Q: What does HSE06 give for an N dangling bond (backed by two Si) with added Cl near the interface of nitrided SiO2 on Si(001) (2.0 Å into the amorphous SiO2 from interface 2) (remark: one site in one model; shallow levels aren't counted; a lower structure may be missing)?
A: The Fermi-level-independent charge state within the band gap of Si is 0.00 e.